At the r2SCAN level, Ni2 Rh4 Zn1 (C2/m) shows a quadrupole coupling size (Zn) of 2.85 MHz and a highest NQR line (Zn) of 0.829 MHz.
At the r2SCAN+U level, Al1 Cu2 Fe1 O7 Sr2 (Ima2) shows a quadrupole coupling size (Cu) of 49.3 MHz, a highest NQR line (Cu) of 24.6 MHz, a field gradient Vzz (Fe) of -10.1 ×10²¹ V/m², a field gradient's asymmetry (Fe) of 0.44, a field gradient Vzz (Al) of -2.73 ×10²¹ V/m² and a field gradient's asymmetry (Al) of 0.08.
At the r2SCAN+U level, Mg1 O12 P4 V1 (C2/c) shows a quadrupole coupling size (V) of 2.87 MHz and a highest NQR line (V) of 0.585 MHz.
According to r2SCAN+rVV10, Ag2 Rb2 S1 Se3 Zr1 (P1) has a quadrupole coupling size (S) of 9.26 MHz and a highest NQR line (S) of 4.98 MHz.
At the r2SCAN level, Cr1 Mn2 Pt1 (P4/mmm) shows a quadrupole coupling size (Mn) of 19.0 MHz and a highest NQR line (Mn) of 5.68 MHz.
At the r2SCAN level, Ac1 O6 Re1 Tl2 (C2/m) shows a quadrupole coupling size (Re) of 278 MHz and a highest NQR line (Re) of 81.5 MHz.
At the r2SCAN+U+rVV10 level, RbK2MnBr6 (P21/c) shows a quadrupole coupling size (K) of 1.46 MHz, a highest NQR line (K) of 0.819 MHz, a field gradient Vzz (Mn) of -2.89 ×10²¹ V/m², a field gradient's asymmetry (Mn) of 0.38, a quadrupole coupling size (Mn) of 23.0 MHz and a highest NQR line (Mn) of 6.73 MHz.
According to r2SCAN, SrPd2Al8 (C2/m) has a quadrupole coupling size (Pd) of 49.4 MHz and a highest NQR line (Pd) of 13.6 MHz.
At the r2SCAN level, Ga1 In2 Mg8 (C2/m) shows a quadrupole coupling size (Ga) of 4.03 MHz and a highest NQR line (Ga) of 2.16 MHz.
At the r2SCAN level, Cu1 F2 Li1 (R-3m) shows a quadrupole coupling size (Cu) of 25.7 MHz, a highest NQR line (Cu) of 12.8 MHz, a field gradient Vzz (F) of 9.82 ×10²¹ V/m² and a field gradient's asymmetry (F) of 0.00.
According to r2SCAN, Al2 Ba1 Ga2 (I4/mmm) has a quadrupole coupling size (Ga) of 5.86 MHz, a highest NQR line (Ga) of 2.93 MHz, a field gradient Vzz (Al) of -1.80 ×10²¹ V/m², a field gradient's asymmetry (Al) of 0.00, a quadrupole coupling size (Al) of 6.39 MHz and a highest NQR line (Al) of 1.92 MHz.
At the r2SCAN level, Ca2 Ir3 Zn1 (R-3m) shows a quadrupole coupling size (Zn) of 24.0 MHz and a highest NQR line (Zn) of 7.21 MHz.
According to r2SCAN+rVV10, ZnPd(NH3)4(C2O4)2·4H2O (I222) has a quadrupole coupling size (Zn) of 8.93 MHz, a highest NQR line (Zn) of 2.67 MHz, a field gradient Vzz (C) of 3.72 ×10²¹ V/m² and a field gradient's asymmetry (C) of 0.31.
At the r2SCAN+rVV10 level, Au1 Gd1 Sr1 Te3 (Cmcm) shows a quadrupole coupling size (Gd) of 132 MHz and a highest NQR line (Gd) of 75.0 MHz.
At the r2SCAN level, BaSr2(BO3)2 (C2/m) shows a quadrupole coupling size (Sr) of 46.3 MHz, a highest NQR line (Sr) of 7.72 MHz, a field gradient Vzz (B) of 2.66 ×10²¹ V/m², a field gradient's asymmetry (B) of 0.15, a quadrupole coupling size (B) of 2.61 MHz and a highest NQR line (B) of 1.31 MHz.
According to r2SCAN+U, Ba1 Ni1 O6 Se2 (C2/c) has a quadrupole coupling size (Ni) of 61.8 MHz, a highest NQR line (Ni) of 31.0 MHz, a field gradient Vzz (Se) of -31.4 ×10²¹ V/m² and a field gradient's asymmetry (Se) of 0.09.
At the r2SCAN level, Ba1 Cr1 O6 Os1 (P312) shows a quadrupole coupling size (Cr) of 6.73 MHz, a highest NQR line (Cr) of 3.36 MHz, a field gradient Vzz (O) of 4.27 ×10²¹ V/m², a field gradient's asymmetry (O) of 0.60, a quadrupole coupling size (O) of 2.65 MHz and a highest NQR line (O) of 0.748 MHz.
At the r2SCAN level, Ba2 Ge1 Sn3 Zn4 (P-4m2) shows a quadrupole coupling size (Ge) of 67.1 MHz and a highest NQR line (Ge) of 11.2 MHz.
At the r2SCAN level, In1 Pd2 Sr2 (C2/c) shows a quadrupole coupling size (In) of 86.4 MHz and a highest NQR line (In) of 14.4 MHz.
At the r2SCAN+rVV10 level, CsInNbCl6 (C2/c) shows a quadrupole coupling size (In) of 120 MHz, a highest NQR line (In) of 18.6 MHz, a field gradient Vzz (Nb) of 11.1 ×10²¹ V/m², a field gradient's asymmetry (Nb) of 0.18, a quadrupole coupling size (Nb) of 85.9 MHz and a highest NQR line (Nb) of 14.3 MHz.
At the r2SCAN level, potassium strontium carbonate fluoride (P-6m2) shows a quadrupole coupling size (Sr) of 19.8 MHz, a highest NQR line (Sr) of 3.30 MHz, a field gradient Vzz (C) of 3.22 ×10²¹ V/m², a field gradient's asymmetry (C) of 0.00, a field gradient Vzz (O) of 11.3 ×10²¹ V/m² and a field gradient's asymmetry (O) of 0.99.
According to r2SCAN, Bi1 Cr2 O8 Rb1 (Pnna) has a quadrupole coupling size (Bi) of 194 MHz, a highest NQR line (Bi) of 32.1 MHz, a field gradient Vzz (Cr) of 1.94 ×10²¹ V/m², a field gradient's asymmetry (Cr) of 0.73, a quadrupole coupling size (Cr) of 7.03 MHz and a highest NQR line (Cr) of 3.82 MHz.
According to r2SCAN+U, KNiGa2(PO4)3·2H2O (C2/c) has a quadrupole coupling size (Ni) of 4.96 MHz, a highest NQR line (Ni) of 2.58 MHz, a field gradient Vzz (Ga) of -1.99 ×10²¹ V/m², a field gradient's asymmetry (Ga) of 0.57, a quadrupole coupling size (Ga) of 8.23 MHz and a highest NQR line (Ga) of 4.33 MHz.
According to r2SCAN, Ca2 Ga4 Ir5 (Fmmm) has a quadrupole coupling size (Ga) of 48.5 MHz and a highest NQR line (Ga) of 26.0 MHz.